Simulation summary

We ran DFT-r2SCAN on a Zn atom (bonded to 4 O; 3.62 Å from the defect) at an O vacancy holding one H (charge -1; as H on metal; the missing O was bonded to 2 In and 2 Zn; nearest metals Zn at 2.0 Å, In at 2.1 Å, In at 2.3 Å, Zn at 2.4 Å and Ga at 2.7 Å) in amorphous phase of In-Ga-Zn-O with 2:1:2 cation stoichiometry (remark: not checked against measurements; a learned potential made the glass; it may ionize in a larger cell; metals trap two of the electrons, and in HSE06 such forms are almost never as stable as charge +1; without the cell's charged background, about 0.2 eV higher per unit of positive charge; with the core hole its sign may differ) and found that its initial-state Zn 1s binding energy relative to the average for zinc in the defect-free film is 0.26 eV and its Zn 1s binding energy shift in the initial-state approximation, relative to the same atom without the defect is -0.08 eV.
When a Zn atom (bonded to 4 O; 2.75 Å from the defect) at interstitial H (charge -1; as a hydroxyl; nearest metals Ga at 2.4 Å, In at 2.6 Å, Ga at 2.7 Å, Zn at 2.8 Å and In at 3.3 Å) in amorphous InGaZnO4 is calculated with DFT-r2SCAN (remark: not checked against measurements; a learned potential made the glass; it may ionize in a larger cell; metals trap two of the electrons, and in HSE06 such forms are almost never as stable as charge +1; without the cell's charged background, about 0.2 eV higher per unit of positive charge; with the core hole its sign may differ), the initial-state Zn 1s binding energy relative to the average for zinc in the defect-free film is 0.01 eV and the Zn 1s binding energy shift in the initial-state approximation, relative to the same atom without the defect is -0.10 eV.
We ran DFT-r2SCAN on a Zn atom (bonded to 3 O; 3.77 Å from the defect) at interstitial H (charge -1; as H on metal; nearest metals Zn at 1.6 Å, Zn at 2.0 Å, Ga at 2.5 Å, In at 3.2 Å and In at 3.2 Å) in amorphous In-Ga-Zn oxide (In:Ga:Zn = 4:2:3) (remark: not checked against measurements; a learned potential made the glass; usually not the lowest form at this charge; without the cell's charged background, about 0.2 eV higher per unit of positive charge; with the core hole its sign may differ) and found that its initial-state Zn 1s binding energy relative to the average for zinc in the defect-free film is 0.84 eV and its Zn 1s binding energy shift in the initial-state approximation, relative to the same atom without the defect is -0.01 eV.
We ran DFT-r2SCAN on a Zn atom (bonded to 4 O and 1 H; to 4 O without the defect; 1.76 Å from the defect) at interstitial H (charge -1; as H on metal; nearest metals Zn at 1.7 Å, Zn at 1.8 Å, Ga at 2.5 Å, Zn at 3.1 Å and Ga at 3.3 Å) in amorphous GaZnO_x (Ga/Zn = 1/1) (remark: not checked against measurements; a learned potential made the glass; usually not the lowest form at this charge; without the cell's charged background, about 0.2 eV higher per unit of positive charge; with the core hole its sign may differ) and found that its initial-state Zn 1s binding energy relative to the average for zinc in the defect-free film is -0.23 eV and its Zn 1s binding energy shift in the initial-state approximation, relative to the same atom without the defect is -0.30 eV.